Q: What does r²SCAN+SOC give for a neutral vacant carbon site (site 3 of 3) in HfTi5C3N3 [P4mm] (vs. pure elements, 48 atoms/cell)?
A: The defect formation energy is 1.30 eV.

Task: estimate the MS1 result for a neutral Se vacancy (site 1 of 2) in TiSn3S4Se4 [C2] (24-atom cell, from the pure elements) (remark: doubtful: it includes the strain energy of another functional's geometry).
Answer: defect formation energy 1.03 eV

Task: estimate the optB88-vdW result for a neutral In vacancy (site 1 of 5) in In5AlAs2Sb4 [P1] (36-atom cell, from the pure elements) (remark: doubtful: it includes the strain energy of another functional's geometry).
Answer: defect formation energy 2.19 eV

Task: estimate the r²SCAN result for a neutral vacant mercury site in MgCd2HgSe4 [Pmm2] (vs. pure elements, 32 atoms/cell).
Answer: defect formation energy 2.85 eV

Task: estimate the r²SCAN+SOC result for a neutral vacant palladium site in Pt5Pd2Zn [C2/m] (vs. pure elements, 32 atoms/cell) (remark: doubtful: it includes the strain energy of another functional's geometry).
Answer: defect formation energy 1.33 eV

Q: What does WC give for a neutral carbon interstitial defect in CaY3Ag4 [P4/mmm] (vs. pure elements, 32 atoms/cell) (remark: doubtful: it includes the strain energy of another functional's geometry)?
A: The defect formation energy is 0.71 eV.

Task: estimate the r²SCAN+SOC result for a neutral Pd vacancy (site 1 of 3) in La2Pd4GaAl3 [C222] (30-atom cell, from the pure elements) (remark: doubtful: it includes the strain energy of another functional's geometry).
Answer: defect formation energy 1.79 eV

Q: What does DFT-LDA give for a neutral vacant vanadium site in TiV2Sb [P4_2/mmc] (vs. pure elements, 32 atoms/cell) (remark: doubtful: it includes the strain energy of another functional's geometry)?
A: The defect formation energy is 1.74 eV.

Q: What does rev-vdW-DF2 give for a neutral vacant sulfur site in WSSe [Pnnm] (vs. pure elements, 24 atoms/cell)?
A: The defect formation energy is 3.55 eV.

Task: estimate the r²SCAN result for neutral interstitial iridium in Ca3Ir2Si4 [C2/m] (vs. pure elements, 27 atoms/cell).
Answer: defect formation energy 0.92 eV

Task: estimate the optB88-vdW result for a neutral vacant tin site (site 1 of 2) in Pb3CdSn2Te6 [Pm] (vs. pure elements, 24 atoms/cell) (remark: doubtful: it includes the strain energy of another functional's geometry).
Answer: defect formation energy 1.26 eV

Q: What does DFT-LDA give for a neutral oxygen interstitial defect in MgScZr [P4/nmm] (vs. pure elements, 24 atoms/cell) (remark: doubtful: it includes the strain energy of another functional's geometry)?
A: The defect formation energy is -6.41 eV.